PBEsol run on mercury rhodium nickel carbide (HgRh2NiC) (P4/mmm) finished: bulk modulus = 235 GPa
PBEsol run on cadmium mercury beryllium selenide (Cd2HgBe2Se5) (R3m) finished: bulk modulus = 56 GPa
GFN1-xTB (tight binding) run on sodium silver iodide (NaAg4I5) (I4/mmm) finished: bulk modulus = 51 GPa
PBEsol run on manganese phosphide (Mn2P) (P4/nmm) (remark: not the ground state) finished: bulk modulus = 179 GPa
PBEsol+D3(BJ) run on SrMg2BiSb (Cmcm) finished: bulk modulus = 42 GPa
PET-OMat-S+D3(BJ) (machine-learned potential) run on potassium indium sulfide (KInS2) (I-4m2) finished: bulk modulus = 35 GPa
Stillinger-Weber (force field) run on Hg2Cd2SSeTe2 (Amm2) finished: bulk modulus = 48 GPa
r²SCAN run on Au2TeS3 (Cc) finished: bulk modulus = 16 GPa
HSE06 run on VW2CN2 (C2) finished: bulk modulus = 411 GPa
PET-OMat-S (machine-learned potential) run on iron aluminum silicide (Fe5Al4Si) (P4/mmm) finished: bulk modulus = 176 GPa
PBEsol run on intermetallic CdRh2Al (Fm-3m) finished: bulk modulus = 189 GPa
MACE-MPA-0 (machine-learned potential) run on Cu4TaNb3O12 (C2) finished: bulk modulus = 59 GPa
rVV10 run on YVS4 (P-1) finished: bulk modulus = 23 GPa
PBEsol run on Sc4CSeS2 (P2/m) finished: bulk modulus = 112 GPa
HSE06 run on intermetallic LaNiCuGa (R3m) finished: bulk modulus = 81 GPa
PBEsol run on SrBaI2Br2 (Pmn21) finished: bulk modulus = 30 GPa
PBEsol run on Hf2SnNbO8 (Cmm2) finished: bulk modulus = 183 GPa
PBEsol run on In3Ga2P5 (R3m) finished: bulk modulus = 72 GPa
PBEsol run on Bi2ScAlO6 (R-3) finished: bulk modulus = 126 GPa
PET-MAD-S 1.6 (machine-learned potential) run on titanium zinc nitride (Ti3ZnN2) (P63/mmc) finished: bulk modulus = 161 GPa
rVV10 run on Sc2Br4ICl (Cm) finished: bulk modulus = 17 GPa
r²SCAN run on AgZn3InO5 (P1) finished: bulk modulus = 127 GPa
PBEsol run on zirconium cobalt phosphide (ZrCo2P2) (I4/mmm) finished: bulk modulus = 215 GPa
PBEsol run on WSnCu6Se7S (R3m) finished: bulk modulus = 57 GPa